Q: What does r²SCAN+rVV10 with HSE06 band edges give for the cubic ScPtSb(110)/cubic InAs(110) interface?
A: The ΔE_v (film relative to the substrate) is 1.23 eV and the ΔE_c (film relative to the substrate) is 1.72 eV.

Q: What does r²SCAN+rVV10 give for F-43m CdSe(110) on P-4m2 InGaAs2(100) [zincblende (110)], fit 3 (remark: this method missed its lab check)?
A: The ΔE_v (film relative to the substrate) is -0.94 eV and the ΔE_c (film relative to the substrate) is -0.25 eV.

Q: What does r²SCAN+rVV10 with HSE06 band edges give for R-3m YOF(0001) on Cm ScAl3N4(010) [wurtzite (11-20)]?
A: The ΔE_v (film relative to the substrate) is -2.38 eV and the ΔE_c (film relative to the substrate) is -0.76 eV.

Q: What does r²SCAN+rVV10 with HSE06 band edges give for the cubic LiBr(100)/hexagonal GaN(11-20) interface?
A: The ΔE_v (film relative to the substrate) is -1.31 eV and the ΔE_c (film relative to the substrate) is 1.62 eV.

Task: estimate the r²SCAN+rVV10 with HSE06 band edges result for the orthorhombic BaTiO3(010)/hexagonal CaP(10-10) interface.
Answer: ΔE_v (film relative to the substrate) -2.68 eV and ΔE_c (film relative to the substrate) -0.19 eV

Task: estimate the r²SCAN+rVV10 with HSE06 band edges result for the monoclinic SnNb2O6(100)/HfO2(011) (Pbca) interface.
Answer: ΔE_v (film relative to the substrate) 2.11 eV and ΔE_c (film relative to the substrate) -1.41 eV

Task: estimate the r²SCAN+rVV10 with HSE06 band edges result for the monoclinic HfZrO4(001) [ferroelectric hafnia (100)]/cubic Ca3SnO(100) interface.
Answer: ΔE_v (film relative to the substrate) -5.18 eV and ΔE_c (film relative to the substrate) 0.30 eV

Q: What does r²SCAN+rVV10 with dielectric-dependent hybrid r²SCAN band edges give for the cubic Si(110)/tetragonal Ga2AsP(100) [zincblende (110)] interface (remark: not checked against measurements)?
A: The ΔE_v (film relative to the substrate) is 0.04 eV and the ΔE_c (film relative to the substrate) is -0.69 eV.

Task: estimate the r²SCAN+rVV10 with HSE06 band edges result for the rhombohedral AlF3(10-11)/rhombohedral Ba3As2O8(0001) interface.
Answer: ΔE_v (film relative to the substrate) -8.14 eV and ΔE_c (film relative to the substrate) -3.67 eV

Task: estimate the r²SCAN+rVV10 with HSE06 band edges result for the monoclinic Bi2O3(010)/rhombohedral CuAlO2(01-12) interface.
Answer: ΔE_v (film relative to the substrate) -0.39 eV

Task: estimate the r²SCAN+rVV10 with HSE06 band edges result for C2/m AlNbO4(001) on Fm-3m SrO(100).
Answer: ΔE_v (film relative to the substrate) -1.42 eV and ΔE_c (film relative to the substrate) -1.08 eV

Task: estimate the r²SCAN+rVV10 with dielectric-dependent hybrid r²SCAN band edges result for F-43m BeTe(110) on P-4m2 InGaP2(100) [zincblende (110)], fit 2 (remark: not checked against measurements).
Answer: ΔE_v (film relative to the substrate) 0.01 eV and ΔE_c (film relative to the substrate) 0.84 eV

Q: What does r²SCAN+rVV10 with HSE06 band edges give for the cubic BAs(110)/cubic SiC2N4(110) interface?
A: The ΔE_v (film relative to the substrate) is 2.15 eV and the ΔE_c (film relative to the substrate) is -1.66 eV.

Q: What does r²SCAN+rVV10 with dielectric-dependent hybrid r²SCAN band edges give for I-42d CuInSe2(101) on I-42d CuAlSe2(101), fit 3 (remark: this method missed its lab check)?
A: The ΔE_v (film relative to the substrate) is 0.23 eV and the ΔE_c (film relative to the substrate) is -1.56 eV.

Q: What does r²SCAN+rVV10 with HSE06 band edges give for the orthorhombic LaOS(201)/cubic PbSe(100) interface?
A: The ΔE_v (film relative to the substrate) is -0.52 eV.

Task: estimate the r²SCAN+rVV10 with dielectric-dependent hybrid r²SCAN band edges result for the tetragonal InGaAs2(100) [zincblende (110)]/tetragonal CdSnAs2(110) interface (remark: not checked against measurements).
Answer: ΔE_v (film relative to the substrate) -0.02 eV and ΔE_c (film relative to the substrate) 0.38 eV

Task: estimate the r²SCAN+rVV10 with HSE06 band edges result for the tetragonal MgSiAs2(101)/monoclinic As2S3(010) interface.
Answer: ΔE_v (film relative to the substrate) 0.61 eV and ΔE_c (film relative to the substrate) -0.34 eV

Q: What does r²SCAN+rVV10 with HSE06 band edges give for Fd-3m CoAl2O4(100) on P4mm BaTiO3(100)?
A: The ΔE_v (film relative to the substrate) is -0.54 eV and the ΔE_c (film relative to the substrate) is 1.26 eV.

Task: estimate the r²SCAN+rVV10 with HSE06 band edges result for Pbca HfO2(001) on P63mc ZnO(10-10).
Answer: ΔE_v (film relative to the substrate) -1.70 eV and ΔE_c (film relative to the substrate) 1.79 eV
Experimentally, the interface of ZnO with HfO2 has a conduction band offset of 2.29 eV (HfO2's edge is the higher).

Q: What does r²SCAN+rVV10 with HSE06 band edges give for the monoclinic TiS3(001)/cubic HfO2(110) interface?
A: The ΔE_v (film relative to the substrate) is 0.02 eV and the ΔE_c (film relative to the substrate) is -4.33 eV.

Task: estimate the r²SCAN+rVV10 with HSE06 band edges result for the tetragonal GeO2(100)/orthorhombic Ag2SO4(111) interface.
Answer: ΔE_v (film relative to the substrate) -2.76 eV and ΔE_c (film relative to the substrate) -2.17 eV

Task: estimate the r²SCAN+rVV10 with HSE06 band edges result for the tetragonal HfO2(100)/hexagonal AlN(11-20) interface.
Answer: ΔE_v (film relative to the substrate) -1.63 eV and ΔE_c (film relative to the substrate) -0.97 eV

Q: What does r²SCAN+rVV10 with HSE06 band edges give for F-43m GaSb(110) on Fddd Sc2Se3(001)?
A: The ΔE_v (film relative to the substrate) is 1.00 eV and the ΔE_c (film relative to the substrate) is 0.37 eV.

Task: estimate the r²SCAN+rVV10 with HSE06 band edges result for the tetragonal Cu2ZnGeSe4(001)/cubic VFeSb(100) interface.
Answer: ΔE_v (film relative to the substrate) 0.27 eV and ΔE_c (film relative to the substrate) -0.37 eV